Computed values

A recoiling Si atom in Si3N4 (β-Si3N4 structure, bonded to 4 N, 182-atom cell at 0 K, kicked about 3° off the line of one of its bonds, towards that neighbour, 3° from pointing at a bonded neighbour, 90° from the c axis, on a line that passes 0.1 Å from the N atom 1.7 Å ahead, one trajectory after a recoil of 22.6 eV) was studied in r2SCAN molecular dynamics, where its kinetic energy of the struck atom (at 37.58 fs) equals 0.72 eV, its kinetic energy of the struck atom (at 55.97 fs) equals 0.37 eV, its kinetic energy of the struck atom (at 83.86 fs) equals 1.08 eV, its kinetic energy of the struck atom (at 122.43 fs) equals 0.11 eV, its kinetic energy of the struck atom (at 184.24 fs) equals 0.20 eV and its kinetic energy of the struck atom (at 275.46 fs) equals 0.06 eV.
Within r2SCAN molecular dynamics, the O primary knock-on atom (PKA) in alumina (corundum structure, bonded to 4 Al, 190-atom cell at 0 K, kicked along [-0.2 -0.8 1 -0.17], 61° from pointing at a bonded neighbour, on a line that passes 0.9 Å from the Al atom 3.1 Å ahead, one trajectory after a recoil of 24.8 eV) is found to have a kinetic energy of the struck atom (at 28.36 fs) of 1.81 eV, a kinetic energy of the struck atom (at 43.68 fs) of 0.34 eV, a kinetic energy of the struck atom (at 61.85 fs) of 0.04 eV, a kinetic energy of the struck atom (at 95.3 fs) of 0.19 eV, a kinetic energy of the struck atom (at 140.3 fs) of 0.33 eV and a kinetic energy of the struck atom (at 207.8 fs) of 0.04 eV.
The C primary knock-on atom (PKA) in cubic silicon carbide (No. 216) (bonded to 4 Si, 184-atom cell at 0 K, kicked about 3° off [100], 52° from pointing at a bonded neighbour, on a line that passes 0.2 Å from the C atom 4.3 Å ahead, one trajectory after a recoil of 18.8 eV) was studied in r2SCAN molecular dynamics, where its kinetic energy of the struck atom (at 23.91 fs) equals 1.36 eV, its kinetic energy of the struck atom (at 37.59 fs) equals 0.49 eV, its kinetic energy of the struck atom (at 53.7 fs) equals 0.11 eV, its kinetic energy of the struck atom (at 82.95 fs) equals 0.08 eV, its kinetic energy of the struck atom (at 120.18 fs) equals 0.08 eV and its kinetic energy of the struck atom (at 181.91 fs) equals 0.23 eV.
The Ge primary knock-on atom (PKA) in cubic ordered Si0.5Ge0.5 (No. 216) (bonded to 4 Si, 144-atom cell at 0 K, kicked along [0.75 0.4 1], 54° from pointing at a bonded neighbour, on a line that passes 1.3 Å from the Ge atom 3.7 Å ahead, one trajectory after a recoil of 24.8 eV) was studied in r2SCAN molecular dynamics, where its kinetic energy of the struck atom (at 5.48 fs) equals 23.87 eV, its kinetic energy of the struck atom (at 8.32 fs) equals 22.95 eV, its kinetic energy of the struck atom (at 12.69 fs) equals 21.50 eV, its kinetic energy of the struck atom (at 18.74 fs) equals 19.88 eV, its kinetic energy of the struck atom (at 26.64 fs) equals 17.55 eV and its kinetic energy of the struck atom (at 39.08 fs) equals 11.89 eV.